Computed values

As measured, CsI (Pm-3m) has an electron affinity of 0.1 eV. According to HSE06, a (110)-oriented CsCl-type caesium iodide surface (film thickness 13.2 Å) has an electron affinity (EA) of 1.37 eV.
According to PET-OMAD-S (machine-learned potential), a (101̄0)-oriented trigonal PtCuSn₂ surface (space group P3̄m1) (film thickness 10.6 Å) has a surface energy of 0.94 J/m^2.
At the GGA-PBEsol level, a Pb-for-Li substitution in hexagonal RbLiO (space group P6₃/mmc) (1 out of 8) shows a largest local spin magnetic moment μ_spin of 0.577 μB.
At the WC level, a (001)-oriented orthorhombic MoFe₂B₄ surface (space group Immm) (film thickness 18.8 Å) shows a net magnetic moment μ of 0.29 Bohr magnetons per atom.
At the revPBE+D3(BJ)+SOC level, a sheet of PbSiCS (space group R3m) (2 layers) shows a theoretical band-gap energy of 0.37 eV.
At the LDA level, the (11-20) surface of InGaPAs (space group R3m) (8.1 Å film) shows an electron affinity (EA) of 4.20 eV.
At the LDA level, a (101̄0)-oriented NiAs-type palladium monoantimonide surface (film thickness 10.6 Å) shows an average DOS within approximately ±0.2 eV of the Fermi level of 0.621 states/eV per atom.
According to GGA-PBE, the (10-11) surface of W6Cr7 (space group R-3m) (12.4 Å film) (remark: doubtful) has a surface energy of 3.36 J/m^2.
At the r2SCAN+rVV10 level, a N-for-O substitution (1-fold site) in cubic Zn₄SnSiO₈ (space group F4̄3m) (1 out of 32) (remark: doubtful: it includes the strain energy of another functional's geometry) shows a substitutional energy of 4.79 eV.
According to GGA-PBEsol, cubic AlIn₃P₄ (space group P4̄3m) has a K0 of 72 GPa.
At the GGA-PBE level, monoclinic Rb₄PdPtC₄ (space group C2/m) shows a polycrystalline shear wave velocity of 1.868 km/s and an elastic-constant Debye temperature TD of 206.6 K.
According to WC, Ga3AlSbPAs2 (space group Pm) (remark: doubtful: it includes the strain energy of another functional's geometry) has a formation energy referenced to the Pm phases of Ga₃AlP₂As₂ and Ga₃AlSb₂As₂ of 13.03 meV atom⁻¹.
According to HSE06, a free-standing 2D crystal of rhombohedral MgGeBr₆ (space group R3) (2-layer-thick film) has a theoretical Eg (direct) of 2.590 eV.
At the SevenNet-l3i5+D3(BJ) (machine-learned potential) level, a neutral vacant Te site in rhombohedral Bi₂Te₂Se (space group R3̄m) (35-site supercell, all Δμ = 0 relative to the elemental phases) shows a formation enthalpy of 1.49 eV.
At the rev-vdW-DF2 level, the (100) surface of In2TeS (space group Pmn21) (6.3 Å film) (remark: doubtful: it includes the strain energy of another functional's geometry) shows a surface energy of 0.56 J/m^2.
According to GGA-PBE, the (100) surface of Tl2FeGeTe4 (space group I-42m) (4.1 Å film) has a largest local spin magnetic moment μ_spin of 3.162 μB.
At the GGA-PBE level, the (11-20) surface of CdZnSSe (space group R3m) (6.1 Å film) shows a ⟨dNN⟩ of 2.412 Å, a separation of the film's two opposite outermost atomic planes of 4.722 Å and a minimum atomic pair distance r_min of 2.307 Å.
At the GGA-PBE level, a neutral vacant N site (site 4 of 4) in triclinic Al₂TaNbN₄O₂ (space group P1) (calculated in a cell of 30 atoms) (remark: doubtful) shows a largest local spin magnetic moment μ_spin of 0.197 μB.
At the r²SCAN level, orthorhombic Ti₃MoN₂ (space group Imm2) shows an average DOS within approximately ±0.2 eV of the Fermi level of 0.667 states/eV per atom.
At the GGA-PBE level, the (001) surface of cubic chromium monosilicide (CrSi) (space group P2₁3) (film thickness 9.2 Å) (remark: doubtful) shows a ⟨dNN⟩ of 2.366 Å, a separation of the film's two opposite outermost atomic planes of 7.757 Å and a minimum atomic pair distance r_min of 2.326 Å.
According to r²SCAN, a neutral vacant Mg site (site 2 of 2) in rhombohedral Mg₂CdZn₃O₆ (space group R3) (calculated in a cell of 24 atoms) has a total spin magnetic moment of the cell of 2 μB and a largest local spin magnetic moment μ_spin of 0.365 μB.
According to revPBE+D3, an I-for-Se substitution in a sheet of GeSSe (1 out of 12) (remark: doubtful) has a substitutional energy of -0.96 eV.
At the GGA-PBE level, a (010)-oriented orthorhombic FeCoNi surface (space group Imm2) (film thickness 5.3 Å) shows a theoretical band-gap energy of 0.00 eV.
According to LDA, a Sc-for-Ca substitution in hexagonal CaHgGeSb₂ (space group P6̄m2) (1 out of 6) has an average DOS within approximately ±0.4 eV of the Fermi level of 0.473 states/eV per atom.
According to LDA, orthorhombic GaAlNP (space group Pmm2) (remark: doubtful) has an average DOS within approximately ±0.4 eV of the Fermi level of 0.047 states/eV per atom.
At the WC level, a neutral interstitial N atom in face-centered cubic metallic silver (calculated in a cell of 27 atoms) (remark: doubtful: the k-mesh, or the interpolation on it, may be too coarse) shows an average DOS within approximately ±0.4 eV of the Fermi level of 0.328 states/eV per atom.
According to GGA-PBEsol, a Co-for-Li substitution in tetragonal KLiTe (space group P4/nmm) (12.5% Co doping, +1.5% biaxial strain in the (001) plane) has a total spin magnetic moment of the cell of 2 μB and a largest local spin magnetic moment μ_spin of 1.726 μB.
According to PET-OMat-S (machine-learned potential), a neutral vacant Mg site in cubic perovskite potassium trifluoromagnesate (40-site supercell, all Δμ = 0 relative to the elemental phases) has a formation enthalpy of 12.32 eV.
According to r²SCAN, a (010)-oriented orthorhombic PdAuSn₈ surface (space group C222) (film thickness 11.5 Å) has a workfunction of 4.14 eV.
According to LDA, monoclinic Cd₂SnS₃ (space group P2₁/m) (remark: doubtful: the gap is so narrow that the bands may be crossed or inverted) has a theoretical band-gap energy of 0.02 eV.
At the PW91 level, a sheet of Ge4TeSe3 shows an electron affinity (EA) of 3.44 eV.
At the GGA-PBE level, a (100)-oriented tetragonal NbW₂ surface (space group I4/mmm) (film thickness 8.0 Å) shows a surface energy of 3.56 J/m^2.